ωB97M-V/SMD//B3LYP-D4 predicts that the second intermediate in the aqueous cleavage of the Ge-O bond of Ge(OH)3-OSiH3 (a cluster model of SiGe's oxide) by H3PO4 (4 further explicit waters, etchant at 1 mol/L, associative path; at this point: adduct) has a Ge(central)–O(leaving) Wiberg index of 0.27, an intrinsic atomic orbital (IAO) charge on the Ge center of 1.74 e and a leaving O atom charge (IAO) of -0.84 e.

ωB97M-V/SMD//B3LYP-D4 predicts that the intermediate in the aqueous cleavage of the Ge-O bond of Ge(SiH3)3-OH (a cluster model of SiGe) by OH⁻ (3 further explicit waters, etchant at 1 mol/L, associative path; at this point: adduct) has a Ge(central)–O(leaving) Wiberg index of 0.31, an intrinsic atomic orbital (IAO) charge on the Ge center of 0.33 e and a leaving O atom charge (IAO) of -0.88 e.

ωB97M-V/SMD//B3LYP-D4 gives the fourth transition state in the aqueous cleavage of the Ge-O bond of Ge(OH)3-OSiH3 (a cluster model of SiGe's oxide) by water (4 further explicit waters, in pure water, associative path; at this point: Ge-O breaks) a Ge(central)–O(leaving) Wiberg index of 0.17, an intrinsic atomic orbital (IAO) charge on the Ge center of 1.75 e and a leaving O atom charge (IAO) of -0.88 e.

ωB97M-V/SMD//B3LYP-D4 predicts that the second transition-state structure for breaking the Ge-O bond between Ge(OH)<sub>3</sub> and OGe(OH)<sub>3</sub> in a GeO<sub>2</sub> cluster model through acid hydrolysis by H<sub>3</sub>O⁺ in aqueous solution (6 further explicit waters, etchant at 1 mol/L, associative path; at this point: H transfer) has a Ge(central)–O(leaving) Wiberg index of 0.52, an intrinsic atomic orbital (IAO) charge on the Ge center of 1.75 e and a leaving O atom charge (IAO) of -0.85 e.

ωB97M-V/SMD//B3LYP-D4 predicts that the fourth transition state in the aqueous cleavage of the Ge-O bond of Ge(OH)3-OGe(OH)3 (a cluster model of GeO2) by water (6 further explicit waters, in pure water, associative path; at this point: Ge-O breaks) has a Ge(central)–O(leaving) Wiberg index of 0.20, an intrinsic atomic orbital (IAO) charge on the Ge center of 1.74 e and a leaving O atom charge (IAO) of -0.83 e.